DFT results

formula  symmetry  method  result
monoclinic NbTiCa$_{2}$O$_{6}$  P2$_{1}$/c  r2SCAN+rVV10  max. eigenvalue of the ω$_{p}$ tensor 3.32 eV
rhombohedral AuSr$_{2}$Te  R$\bar{3}$m  r2SCAN+rVV10  max. eigenvalue of the ω$_{p}$ tensor 2.81 eV
orthorhombic Ir$_{2}$Tb$_{2}$Li  Immm  r2SCAN+rVV10  max. eigenvalue of the ω$_{p}$ tensor 4.62 eV; largest minus smallest principal plasma frequency 0.98 eV
tetragonal ordered Mg$_{0.5}$Hg$_{0.5}$In  P4/mmm  r2SCAN+rVV10  max. eigenvalue of the ω$_{p}$ tensor 9.62 eV